Calculated properties

compound, space group, system, theory, remark, result
Mn3Pt5, P2/m, -0.5% biaxial strain in the (001) plane, DFT-PBEsol, -, first-shell Mn bond distance (max.) 2.783 Å; lattice strain perpendicular to the (001) planes 0.379 %
orthorhombic Mn3Co2Ni7, Pmmm, under an applied pressure of 12 GPa, DFT-PBEsol, -, first-shell Mn bond distance (max.) 2.448 Å; dilatation ΔV/V -5.093 %
orthorhombic MnFeCo2Ni4, Pmm2, -1.5% (001) biaxial strain, DFT-r2SCAN, -, first-shell Mn bond distance (max.) 2.576 Å; lattice strain perpendicular to the (001) planes 2.710 %
monoclinic MnVSe3, P21/m, +1.5% (001) biaxial strain, r2SCAN+rVV10, -, first-shell Mn bond distance (max.) 2.599 Å; lattice strain perpendicular to the (001) planes -0.767 %
Mn5B2, C2/c, +3% uniaxial strain along [010], DFT-PBEsol, -, first-shell Mn bond distance (max.) 2.126 Å; average lateral strain -0.919 %
NbMn2Te6, C2/m, +1.6% biaxial strain in the (010) plane, rVV10, -, first-shell Mn bond distance (max.) 2.756 Å; lattice strain perpendicular to the (010) planes -0.491 %
orthorhombic Mn5In, Cmmm, +1% [010] uniaxial strain, DFT-PBEsol, -, first-shell Mn bond distance (max.) 2.709 Å; average lateral strain -0.344 %
MnB4, Pnnm, -1.5% uniaxial strain along [001], DFT-PBEsol, -, first-shell Mn bond distance (max.) 2.220 Å; average lateral strain 0.256 %
MnAu5, Pmmn, -1.2% biaxial strain in the (100) plane, DFT-PBEsol, -, first-shell Mn bond distance (max.) 2.911 Å; lattice strain perpendicular to the (100) planes 2.081 %
TiMnTe4, C2/m, +0.8% biaxial strain in the (100) plane, r2SCAN+rVV10, -, first-shell Mn bond distance (max.) 2.753 Å; lattice strain perpendicular to the (100) planes -1.024 %
Mn3Co4Al, Cmmm, -, DFT-PBEsol, -, first-shell Mn bond distance (max.) 2.432 Å
orthorhombic VMnIrRh, Pmmm, +3% (001) biaxial strain, DFT-PBEsol, doubtful, first-shell Mn bond distance (max.) 2.692 Å; lattice strain perpendicular to the (001) planes -3.006 %
monoclinic Mo6MnFeAl4C4, Cm, +2.4% [010] uniaxial strain, DFT-PBEsol, -, first-shell Mn bond distance (max.) 1.952 Å; average lateral strain -0.626 %
monoclinic NaAgMnTe2, Cm, under an applied pressure of 1.5 GPa, DFT-r2SCAN, -, first-shell Mn bond distance (max.) 3.116 Å; dilatation ΔV/V -4.570 %
NaMnO2, P2/c, -0.75% uniaxial strain along [001], DFT-PBEsol, -, first-shell Mn bond distance (max.) 1.921 Å; average lateral strain 0.167 %
monoclinic MnIrO4, P2/m, +1% (100) biaxial strain, r2SCAN+rVV10, doubtful, first-shell Mn bond distance (max.) 1.950 Å; lattice strain perpendicular to the (100) planes -1.262 %